Calculated properties

DFT-PBEsol run on cubic Al6 B1 Ga1 N8 (F-43m, cubic), neutral vacant N site (next to 3 Al and 1 Ga), periodic cell with 32 atoms (remark: doubtful: the moment doesn't fit the electron count, so bands are partly filled on this k-mesh) finished: net spin magnetic moment per cell = 0.666 μ_B, highest spin magnetic moment among all atomic sites = 0.104 μ_B
r²SCAN+rVV10 run on rhombohedral Ca4 Ir1 O6 (R-3c, rhombohedral), Ir-site Cr, substitution level 1/4 (remark: doubtful: the moment doesn't fit the electron count, so bands are partly filled on this k-mesh) finished: net spin magnetic moment per cell = 6.613 μ_B, highest spin magnetic moment among all atomic sites = 2.373 μ_B
mBEEF run on Ruddlesden-Popper Ba₂SnO₄, Ba-site Rb, substitution level 1/10 finished: net spin magnetic moment per cell = 1 μ_B, highest spin magnetic moment among all atomic sites = 0.110 μ_B
TASK run on chalcopyrite AgInS₂ (I-42d, tetragonal), In-site Nb, substitution level 1/10 finished: net spin magnetic moment per cell = 2 μ_B, highest spin magnetic moment among all atomic sites = 1.387 μ_B
DFT-PBEsol run on triclinic Ag1 In1 Mn1 Te3 (P1, triclinic), Te-site Se (next to 1 Ag, 1 In and 2 Mn), substitution level 1/18 finished: net spin magnetic moment per cell = 0.000 μ_B, highest spin magnetic moment among all atomic sites = 4.135 μ_B
DFT-PBEsol run on hexagonal Br3 Fr1 Ni1 (P6₃/mmc, hexagonal), neutral vacant Ni site, periodic cell with 30 atoms finished: net spin magnetic moment per cell = 8 μ_B, highest spin magnetic moment among all atomic sites = 1.291 μ_B
r²SCAN+D4 run on GaAl5N6 (P3m1), neutral N vacancy (site 4 of 6), 48-atom cell (remark: doubtful) finished: net spin magnetic moment per cell = 0.187 μ_B, highest spin magnetic moment among all atomic sites = 0.013 μ_B
HSE12s run on trigonal Al11 Co1 (P-3m1, trigonal), neutral B in an interstitial position, periodic cell with 48 atoms (remark: doubtful) finished: net spin magnetic moment per cell = 6.752 μ_B